Calculated properties

According to SevenNet-l3i5 (machine-learned potential), Pb₃CrSeTe₃ in R3m has a compression modulus of 40 GPa.
According to SevenNet-l3i5 (machine-learned potential), WTiC in I4₁md (remark: doubtful: it relaxed to a cell whose proportions differ from the given one's by over 8%) has a compression modulus of 224 GPa.
At the GGA-PBEsol level, InNiSc₂ in P4/mmm shows a compression modulus of 93 GPa.
According to GGA-PBEsol, Tl₂ZnSe₄ in I4̄ has a compression modulus of 31 GPa.
According to MACE-MPA-0 (machine-learned potential), La₂Ag in P4/mmm has a compression modulus of 38 GPa.
According to PET-OMat-S+D3(BJ) (machine-learned potential), Cd₂BeSe₃ in P3m1 has a compression modulus of 55 GPa.
According to HISS, Al₂ZnNi₃ in P4/mmm has a compression modulus of 170 GPa.
At the PET-OMAD-S (machine-learned potential) level, Mg2Ga3AlO8 in R3m shows a compression modulus of 174 GPa.
At the GGA-PBEsol level, Pb2MgS3 in P-3m1 shows a compression modulus of 65 GPa.
According to GGA-PBEsol, Zn₂TiSb in I4̄m2 has a compression modulus of 104 GPa.
At the GGA-PBEsol level, SrB₂HfO₆ in R3̄c shows a compression modulus of 110 GPa.
According to GGA-PBEsol, Pd₂Au₅Ni in C222 has a compression modulus of 187 GPa.
According to HSE, Ag₈TaSc in P4/m has a compression modulus of 108 GPa.
At the PBE0 level, LiNaAlGaS4 in I-4 shows a compression modulus of 44 GPa.
According to HSE, PtSbTe in Pmn2₁ has a compression modulus of 105 GPa.
At the HSE level, RuPd₃Si₈ in Pm3̄m shows a compression modulus of 158 GPa.
At the MACE-MPA-0+D3(BJ) (machine-learned potential) level, CdRbSb in P6₃/mmc shows a compression modulus of 25 GPa.
At the MACE-MPA-0 (machine-learned potential) level, Li5Ag in P-62m shows a compression modulus of 20 GPa.
At the SevenNet-0 (machine-learned potential) level, In₂Ag₂Te₃Se in C2 shows a compression modulus of 35 GPa.
At the GGA-PBEsol level, SrPbTeO6 in P312 shows a compression modulus of 86 GPa.
At the HSE06+D3(BJ) level, SnPtS3Se in Cm shows a compression modulus of 48 GPa.
According to GGA-PBEsol, Al₂GeS in I4̄2d has a compression modulus of 66 GPa.
According to GGA-PBEsol, Pb₂NaKBr₆ in R3 has a compression modulus of 20 GPa.
At the GGA-PBEsol level, AuIn₃O₆ in P1̄ shows a compression modulus of 162 GPa.